1. rhombohedral AgCuCl<sub>2</sub> [R-3m]: PBEsol lowest optical phonon frequency at Γ (imaginary shown as negative) -40.73 cm⁻¹
2. tetragonal Mg<sub>2</sub>SnPI<sub>3</sub> [P4/mmm]: SevenNet-l3i5 (machine-learned potential) lowest optical phonon frequency at Γ (imaginary shown as negative) -141.0 cm⁻¹
3. InAlSb2 [P-4m2], -2.25% biaxial strain in the (001) plane, other dimensions held: MACE-MPA-0 (machine-learned potential) lowest optical phonon frequency at Γ (imaginary shown as negative) 48.98 cm⁻¹
4. monoclinic PtPdSi<sub>2</sub> [P2<sub>1</sub>/m]: PET-OMat-S (machine-learned potential) lowest optical phonon frequency at Γ (imaginary shown as negative) 45.76 cm⁻¹
5. cubic LaNbO<sub>3</sub> [Pm-3m]: PBEsol lowest optical phonon frequency at Γ (imaginary shown as negative) 32.32 cm⁻¹
6. cubic Na<sub>3</sub>P (sodium phosphide) [Fm-3m], lattice parameters set to Na<sub>3</sub>As values: PBE lowest optical phonon frequency at Γ (imaginary shown as negative) 78.23 cm⁻¹
7. YAg3C [Pm-3m]: LDA lowest optical phonon frequency at Γ (imaginary shown as negative) -51.57 cm⁻¹
8. tetragonal Ca<sub>2</sub>ZnO<sub>2</sub>Cl<sub>2</sub> [I4/mmm]: SevenNet-0 (machine-learned potential) lowest optical phonon frequency at Γ (imaginary shown as negative) 96.50 cm⁻¹